Calculated properties

DD-PBE0 on HSE06 geometries gives the Mg–Ti complex (MgHf–TiHf) in ordered Hf$_{0.5}$Zr$_{0.5}$O$_2$ [Pc, monoclinic] (polar orthorhombic phase, Hf and Zr in alternate (001) planes, charge -1, spin 1/2, about C1 symmetry, nucleus: Zr with 7 O at 2.03 to 2.29 Å, 2.29 Å from the atom with the most spin) (remark: this charge is never the stable one) a quadrupole coupling eQVzz/h of ⁹¹Zr of -42.7 MHz and a net spin on the atom (in its Voronoi cell) of -0.010 electrons.
PBEsol on HSE06 geometries predicts that Sr substituting for Zr (SrZr) in monoclinic O$_2$Zr [P2$_1$/c, monoclinic] (charge -1, spin 1/2, about C1 symmetry, nucleus: Zr with 7 O at 2.05 to 2.25 Å, 3.14 Å from the atom with the most spin) (remark: this charge is never the stable one) has a quadrupole coupling eQVzz/h of ⁹¹Zr of -20.0 MHz and a net spin on the atom (in its Voronoi cell) of -0.003 electrons.